Calculated properties

Q: What does r2SCAN+rVV10 give for MgV2O6·2H2O [C2/m, #12]?
A: The net magnetic moment μ is 0.00 μB/atom.

Task: estimate the revTPSS result for CrTiN2 [I41/amd, #141].
Answer: E_form -1.19 eV per atom